## amorphous SiO<sub>2</sub> surface with 4.1 OH groups per nm², band of the twist of CH2 bonded to C and N (mixed with the rock of CH3 bonded to C; 3 modes per cell) at the reacting site before the step O-H* + O-Hf(NEtMe)3* → (O)2Hf(NEtMe)2* + HNEtMe (earlier: Hf(NEtMe)4 binds at O-H and loses NEtMe as HNEtMe), cell covering 1.5 square nanometres
r2SCAN+rVV10 results
remark: such values missed their lab check in r2SCAN+rVV10; one small patch, and a learned potential made the glass
intensity-weighted band centre (harmonic): 1314 cm^-1

## Si(001)-2×1 with all other surface sites capped by H, band of the rock of CH3 bonded to Ge (2 modes per cell) at the reacting site after the step SiH3CH3(g) → SiH3* + CH3* (at the two atoms of one dimer (bare Ge and bare Ge)), cell covering 2.4 square nanometres
r2SCAN+rVV10 results
remark: the product may have lower forms
intensity-weighted band centre (harmonic): 792 cm^-1
harmonic band position after H → D exchange: 602 cm^-1